Computed values

When the etch step ClF3(g) → ClF2 (near the surface, with no covalent bond to it) + F (on 1 B), where the ClF2 is held as an anion (ClF3 breaking its Cl-F bond) on monolayer h-BN (1.35 nm² supercell) is calculated with r2SCAN+rVV10, the fluorine–chlorine separation in the transition state for the bond that breaks is 2.10 angstrom and the lower-bound value of the transition structure's imaginary frequency is 252 cm⁻¹.